Sc₂CF₂ (R-3m, #166) / HSE06+D3(BJ) / computed band gap 1.84 eV
FeCo₂PtN (P4/mmm, #123) / r²SCAN+rVV10 / computed band gap 0.00 eV
KLiMgTe₂ (I-4m2, #119) / TASK / computed band gap 3.90 eV
ScNiSi (P-62m, #189), on the lattice of ScNiAl / DFT (LDA) / computed band gap 0.00 eV
gallium orthovanadate (Cmcm, #63) / DFT-HSE06 / computed band gap 4.76 eV
Al₃B₄N₇ (R3m, #160), at 2.5 GPa / DFT-HSE06 / computed band gap 4.39 eV
RbBaHgSb (F-43m, #216), on the lattice of KBaHgSb / DFT-HSE06 / computed band gap 1.20 eV
ordered WS₀.₇₅Se₁.₂₅ (P3m1, #156), +2.4% biaxial strain in the (0001) plane, other dimensions held / DFT (LDA) (remark: doubtful: the gap is so narrow that the bands may be crossed or inverted) / computed band gap 0.12 eV
NbW (Cmmm) / AM05 / computed band gap 0.00 eV
GeZrSnO6 (Cm) / DFT-PBEsol / computed band gap 2.07 eV
In₅PAs₃Sb (Imm2, #44) / vdW-DF / computed band gap 0.00 eV
α-germanium(II) telluride, +3% uniaxial strain along [11-20], other dimensions held / DFT-HSE06 / computed band gap 0.65 eV; vs experiment: unstrained GeTe (R3m): optical gap 0.5 eV
Rb2I2BrCl (P-1), 2 + 2 superlattice / N12 / computed band gap 1.89 eV
columbium (Fddd, #70), at 3 GPa / DFT-HSE06 / computed band gap 0.00 eV; vs experiment: Nb (Im-3m) at ambient pressure: band gap 0 eV (a metal, no gap)
MnZn₁₂ (Im-3, #204), on the lattice of MnAl12 / AM05 / computed band gap 0.00 eV
L10 NiFe (P4/mmm, #123), +3% uniaxial strain along [100] / DFT-HSE06 / computed band gap 0.00 eV
Hf₂TiS₅Se (Cm, #8) / RS-DDH / computed band gap 1.05 eV
NaIrTe₂ (P-3m1, #164) / DFT-HSE06 / computed band gap 1.18 eV
Zr2InN (P63/mmc), +1.5% uniaxial strain along [0001], other dimensions held / BEEF-vdW / computed band gap 0.00 eV
TiWCu₂Ge₄ (P4mm, #99) / optB88-vdW / computed band gap 0.00 eV
LuMgNO (P4/mmm, #123) / rev-vdW-DF2 / computed band gap 0.94 eV
Mg₂LaAgF₈ (I4/mmm, #139) / RS-DDH / computed band gap 7.19 eV
Cu₂ZnSiSSe₃ (Cm, #8), +0.8% biaxial strain in the (001) plane / PBE0 / computed band gap 2.40 eV
TiAlC₂ (P4/mmm, #123) / HISS+SOC / computed band gap 0.00 eV